First-principles data

molybdenum sulfide MoS2, 2D slab | DFT-PBEsol | mean nearest-neighbour (NN) spacing 2.397 Å | thickness between the outermost atoms 3.453 Å | unit-cell parameter a 3.130 Å | cell parameter along the b axis 5.655 Å | ⟨dNN⟩ (S site, 3-fold coordination) 2.422 Å